First-principles data

FeKSeS in No. 5 by r²SCAN+rVV10 -> mean Bader basin volume (K) 21.7 Å³, mean Bader basin volume (Fe) 12.1 Å³, mean Bader basin volume (Se) 35.9 Å³, mean Bader basin volume (S) 32.9 Å³
AgPt4La2Ge3 in No. 115 by r2SCAN -> mean Bader basin volume (La) 21.1 Å³, mean Bader basin volume (Pt) 22.9 Å³, mean Bader basin volume (Ag) 17.4 Å³, mean Bader basin volume (Ge) 15.8 Å³
Co2K4Rb2O5 in No. 136 by r²SCAN+U -> mean Bader basin volume (Rb) 28.1 Å³, mean Bader basin volume (K) 20.1 Å³, mean Bader basin volume (Co) 16.7 Å³, mean Bader basin volume (O) 18.6 Å³
PuBaN2 in No. 194 by r2SCAN -> mean Bader basin volume (Ba) 23.7 Å³, mean Bader basin volume (Pu) 17.4 Å³, mean Bader basin volume (N) 15.1 Å³